First-principles data

With HSE, we obtain for Nb on Zr's site next to interstitial O in monoclinic ZrO2 in P21/c (charge 0, spin 1/2, about C1 symmetry, nucleus: O with 2 O at 2.03 to 2.31 Å and 3 Zr at 2.12 to 2.36 Å, part of the defect and with the most spin) (remark: this charge is never the stable one) an isotropic part of the ¹⁷O hyperfine tensor of -59.1 MHz, an axial component of the ¹⁷O hyperfine tensor, (A∥ − A_iso)/2 of -94.9 MHz, an electric quadrupole interaction constant eQV_zz/h of O-17 of -8.34 MHz, a quadrupole asymmetry parameter of 0.25, a N↑ − N↓ in the atom's Voronoi cell of 0.586 electrons and a l = 0 projected spin population in the atom's PAW sphere of 0.011 electrons. Calculations on a magnesium–silicon defect pair (Mg_Al–Si_Al) in alpha-aluminum(III) oxide (charge +1, spin 1/2, about C1 symmetry, nucleus: O with 4 Al at 1.88 to 2.04 Å, 2.47 Å from the atom with the most spin) with PBEsol on HSE06 geometries yield an isotropic part of the ¹⁷O hyperfine tensor of -12.0 MHz, an axial component of the ¹⁷O hyperfine tensor, (A∥ − A_iso)/2 of -28.9 MHz, an electric quadrupole interaction constant eQV_zz/h of O-17 of -1.38 MHz and a N↑ − N↓ in the atom's Voronoi cell of 0.179 electrons. With r2SCAN on HSE06 geometries, we obtain for a fluorine–silicon defect pair (F_O–Si_Hf) in HfSiO4 (hafnium(IV) silicate) in I4_1/amd (charge 0, spin 1/2, about C1 symmetry, nucleus: O with 1 Si at 1.61 Å and 1 Hf at 2.04 Å, 2.49 Å from the atom with the most spin) (remark: in a test radical the isotropic part was over 25% off the all-electron value) an isotropic part of the ¹⁷O hyperfine tensor of -30.6 MHz and an axial component of the ¹⁷O hyperfine tensor, (A∥ − A_iso)/2 of -5.88 MHz. With PBEsol on HSE06 geometries, we obtain for a fluorine–nitrogen defect pair (F_O–N_O) in HfO2 (hafnium(IV) oxide) in Pca2_1 (charge +1, spin 1/2, on the O site with 3 Hf at a mean 2.10 Å and the O site with 3 Hf at a mean 2.10 Å, about C1 symmetry, nucleus: O with 3 Hf at 2.03 to 2.17 Å, 2.63 Å from the atom with the most spin) (remark: the electron may be partly the host's own) an isotropic part of the ¹⁷O hyperfine tensor of -13.6 MHz, an axial component of the ¹⁷O hyperfine tensor, (A∥ − A_iso)/2 of -10.2 MHz, an electric quadrupole interaction constant eQV_zz/h of O-17 of 1.60 MHz and a N↑ − N↓ in the atom's Voronoi cell of 0.064 electrons. With r2SCAN on HSE06 geometries, we obtain for a carbon–vacancy defect pair (C_O–Vac_O) in β-gallium sesquioxide in C2/m (charge -1, spin 1/2, on the O site with 3 Ga at a mean 1.91 Å and the O site with 4 Ga at a mean 2.01 Å, about Cs symmetry, nucleus: O with 3 Ga at 1.83 to 1.95 Å, 3.53 Å from the atom with the most spin, mean of 2 alike) (remark: this charge is never the stable one; in a test radical the isotropic part was over 25% off the all-electron value) an isotropic part of the ¹⁷O hyperfine tensor of -8.23 MHz and an axial component of the ¹⁷O hyperfine tensor, (A∥ − A_iso)/2 of -1.58 MHz. With HSE, we obtain for a germanium–germanium defect pair (Ge_Y–Ge_Y) in C-type yttrium sesquioxide (charge +1, spin 1/2, on the Y site with 6 O at a mean 2.28 Å and the Y site with 6 O at a mean 2.28 Å, about C1 symmetry, nucleus: O with 3 Y at 2.17 to 2.23 Å, 2.59 Å from the atom with the most spin) (remark: this charge is never the stable one) an isotropic part of the ¹⁷O hyperfine tensor of -39.8 MHz, an axial component of the ¹⁷O hyperfine tensor, (A∥ − A_iso)/2 of -9.44 MHz, an electric quadrupole interaction constant eQV_zz/h of O-17 of -1.82 MHz, a quadrupole asymmetry parameter of 0.08, a N↑ − N↓ in the atom's Voronoi cell of 0.072 electrons and a l = 0 projected spin population in the atom's PAW sphere of 0.005 electrons. Calculations on tungsten substituting for germanium (W_Ge) in rutile germanium(IV) oxide (charge +1, spin 1/2, about D2h symmetry, nucleus: O with 3 Ge at 1.85 to 1.92 Å, 4.51 Å from the atom with the most spin, mean of 4 alike) with r2SCAN on HSE06 geometries (remark: in a test radical the isotropic part was over 25% off the all-electron value) yield an isotropic part of the ¹⁷O hyperfine tensor of -2.20 MHz and an axial component of the ¹⁷O hyperfine tensor, (A∥ − A_iso)/2 of -0.59 MHz. Calculations on technetium substituting for titanium (Tc_Ti) in rutile titanium(IV) oxide in P4_2/mnm (charge +1, spin 1, about C2 symmetry, nucleus: O with 2 Ti at 1.94 Å and 1 Tc at 2.04 Å, 2.04 Å from the atom with the most spin) with r2SCAN on HSE06 geometries (remark: in a test radical the isotropic part was over 25% off the all-electron value) yield an isotropic part of the ¹⁷O hyperfine tensor of -0.34 MHz and an axial component of the ¹⁷O hyperfine tensor, (A∥ − A_iso)/2 of -1.68 MHz.